Formula, Symmetry, Case, Functional, Remark, Theoretical Eg [eV]
K, -, "(110)-oriented slab, approx. thickness 11 Å, Pb instead of the outermost K", DFT-PBEsol, -, 0.00
Hf2CrCN2, I4mm, -, DFT-PBEsol, -, 0.00
rhombohedral ordered SnS0.5Se0.5, No. 166, -, HSEsol, "doubtful: the step to a band edge, which was taken from another method's bands, may not hold here", 0.00
hexagonal Hg2Th, No. 194, -, DFT-PBEsol, -, 0.00